1. O vacancy with added H near the amorphous HfO2/amorphous In3GaZn2O8 interface, at a depth of 0.1 Å in amorphous HfO2 from interface 1: HSE06 (remark: one site in one model; one charge is only metastable; the glass itself may hold the carrier; the passivant doesn't stay bonded at the defect; includes a wider rearrangement of the stack; this method missed its lab check) +3/+1 trap level above the valence band edge of amorphous In3GaZn2O8 2.83 eV, +2/+1 trap level above the valence band edge of amorphous In3GaZn2O8 2.27 eV
2. an O vacancy near the interface of amorphous Al2O3 on amorphous In3GaZn2O8, 0.4 Å into the amorphous Al2O3 from interface 1, at a site bonded to 3 Al: TASK (remark: one site in one model; one charge is only metastable; not converged with the cell's size; a lower structure may be missing; the same calculation in HSE06 missed its lab check) +2/+1 trap level above the valence band edge of amorphous In3GaZn2O8 4.54 eV, +2/0 trap level above the valence band edge of amorphous In3GaZn2O8 3.31 eV